DFT results

crystal & symmetry & case & method & remark & vibrational frequency in the harmonic approximation [cm⁻¹] \\
\hline
hexagonal La2O3 & P-3m1 & Al on La's site, charge -1, Cs but nearly C3v symmetry, local vibrational mode: the 2nd highest of 4 & PBEsol at r²SCAN's lattice & its lab check passed, but had no case like this & 655 \\